Simulation summary

When Si on C's site in 3C-SiC in F-43m (net spin 1 μB at charge +1 and 0 μB at charge 0) is calculated with DD-r²SCAN, the mass-weighted displacement ΔQ between the charge states (+1/0) is 0.70 amu^½ Å and the largest displacement of an atom between the charge states (+1/0) is 0.05 Å.